Computed values

| Formula | Space group | Case | Functional | Remark | Result |
|---|---|---|---|---|---|
| Al4 As7 Ga3 | Imm2 | - | r²SCAN | - | lattice constant a 4.016 Å; lattice constant b 28.06 Å; lattice constant c 5.673 Å |
| SrCaNiZn | R3m | neutral Zn vacancy, 28-atom cell, from the pure elements | r²SCAN | - | defect formation energy 1.29 eV |
| Ca3Ni2Zn2Sb4 | P-3m1 | neutral Sb vacancy (4-fold site), 33-atom cell | MGGAC | - | density of states within about 0.4 eV of the Fermi level 0.465 states/eV per atom |
| Al3 Co1 Ru2(1 0 0) | P4/nmm | 6.2 Å thin film | HISS | - | net moment 0.21 μB per atom |
| BaCo6As4 | I4/mmm | (101) surface, 11.2 Å film | PBEsol | - | mean distance to the nearest neighbour 2.359 Å; distance between the film's outermost nuclei 10.81 Å; shortest distance between two atoms 2.230 Å |
| H1 Li2 P1 Sr1 | Cmcm | - | PBEsol | - | hole mass (harmonic mean over directions) 0.427 m_e; shear modulus (Hill average) 34.13 GPa; Young's modulus (Hill average) 81.14 GPa; highest zone-centre vibration of the computed cell 1036 cm⁻¹; Poisson's ratio (Hill average) 0.189; longitudinal speed of sound in a polycrystal 5.624 km/s |
| PtAlO4 | I41md | neutral Al vacancy, 24-atom cell, from the pure elements | LDA | doubtful: it includes the strain energy of another functional's geometry | defect formation energy 12.28 eV |
| In1 Ir2 W1 | P4/mmm | - | r²SCAN | - | lattice constant a 2.868 Å; lattice constant c 7.696 Å |
| Er1 O2 Rb1 | R-3m | Zr_Er center, 1/7 substitution | OFR2 | - | net spin moment of the cell 17 μB; largest spin moment on one atom 2.738 μB |
| Cu1 Ge2 Ir1 La1 | I-4m2 | Co_Ir center, 1/5 substitution | AM05 | - | density of states within about 0.4 eV of the Fermi level 0.664 states/eV per atom; spin polarisation near the Fermi level -7.90 %; net spin moment of the cell 1.377 μB; largest spin moment on one atom 1.028 μB |
| Hg1 Te2 Zn1(0 1 0) | Pna21 | 8.9 Å thin film | PET-MAD-S 1.6 (machine-learned potential) | - | surface energy 0.24 J/m² |
| YPtPdIn | F-43m | Cu substituting for Pt, 1 in 8 | r2SCAN+SOC | - | density of states within about 0.4 eV of the Fermi level 0.461 states/eV per atom |
| Au2 La3 Rh7 | C2/m | neutral V_Rh center (7-fold site), 36-site supercell, all Δμ = 0 relative to the elemental phases | HSE06 | doubtful: it includes the strain energy of another functional's geometry | defect formation energy 1.56 eV |
| Y2Hf2N3 | C2/m | neutral Y vacancy, 35-atom cell | r²SCAN | - | density of states within about 0.4 eV of the Fermi level 0.360 states/eV per atom |
| Cd2 Hg1 Mg2 Te5 | C2 | neutral V_Te center (next to 2 Cd and 2 Mg), 30-site supercell, all Δμ = 0 relative to the elemental phases | HSE06 | doubtful: it includes the strain energy of another functional's geometry | defect formation energy 3.16 eV |
| Ga2 V3(1 0 0) | P4/mbm | 13.0 Å thin film | r²SCAN | - | work function 4.39 eV |